DFT results

Crystal, Symmetry, expt., Functional, Result
orthorhombic Cr₂Mg₃O₇, Cmc2₁, -, r2SCAN+U, G-modulus 107 GPa; modulus of elasticity 270 GPa
monoclinic AlAuCu₄(112̄) surface, C2/m, -, DFT-r2SCAN, surface energy γ 1.3 J/m2
rhombohedral Mn₂O₄Si, R3̄, "Mn2O4Si (olivine, Pnma): density 4.127 g/cm³ (from X-ray cell)", DFT-r2SCAN, mass density 3.57 g/cm³; energy relative to the most stable decomposition products -20 meV atom⁻¹; E_coh per atom 5.64 eV atom⁻¹
monoclinic S₄Sn₃Sr, Pm, -, G0W0@r2SCAN, G0W0 onset of fast impact ionisation for electrons 5.01 eV; one-shot GW band gap adopted for the impact-ionization rate calculation 1.29 eV; onset energy of fast impact ionization for holes (G0W0) 4.6 eV; G0W0 electron lifetime at 15 eV above the CBM 0.45 fs